Task: estimate the LAK on r2SCAN geometries result for an O atom (bonded to 1 In, 1 Ga and 1 Zn; 3.11 Å from the defect) at an O vacancy (charge 0; the missing O was bonded to 2 Ga and 2 Zn; nearest metals Ga at 1.5 Å, Ga at 1.6 Å, Zn at 2.5 Å, Zn at 3.3 Å and Zn at 3.6 Å) in low-density non-crystalline InGaZnO₄ (mass density 5.24 g/cm³) (remark: such values missed their lab check; a learned potential made the glass).
Answer: ¹⁷O quadrupolar coupling constant C_Q -5.27 MHz